Computed values

SG4 run on trigonal ordered GaP0.5As0.25Sb0.25 (space group P3m1), uniaxial strain ε = -1% along [1-100] finished: E_strain = 0.540 meV/atom, axial stress under uniaxial loading (tensile positive) = -0.889 GPa
DFT-PBEsol run on rhombohedral Ca2LaTaO6 (space group R-3) (remark: without LO-TO splitting) finished: highest Γ-point phonon frequency = 752 1/cm
DFT-PBEsol run on tetragonal ordered Li3Sb0.5As0.5 (space group P4/mmm), SL with (m, n) = (1, 1) finished: average volume per atom = 15.6 Å^3/atom
DFT-PBEsol run on hexagonal Ba3La (space group P-6m2) finished: bulk modulus K = 12 GPa